Computed values

GGA-PBE predicts that the RuNiSi2(010) surface [Pmn21, no. 31] (16.4 Å slab) has a surface energy of 2.7 J m-2. LDA predicts that Fe2AlGaF10 [C2/m, no. 12] has a cell volume per atom of 11 Å3/atom. GGA-PBE predicts that Ga substituting for Si in GeSiO4 [I-4] (1 in 5) has an a-axis lattice constant of 5.062 angstrom, a cell parameter along the c axis of 7.672 angstrom, a mean dopant-site bond length (CN = 4) of 1.845 angstrom and a ΔV/V (per-atom volumes) of 2.814 %. r²SCAN gives a tin substitutional on aluminum (Sn_Al) (site 7 of 7) in Al7P2As5 [R3m, no. 160] (1/28 substitution) an a-axis lattice constant of 3.985 angstrom, a cell parameter along the c axis of 68.27 angstrom, a mean dopant-site bond length (CN = 4) of 2.611 angstrom and a ΔV/V (per-atom volumes) of 0.713 %.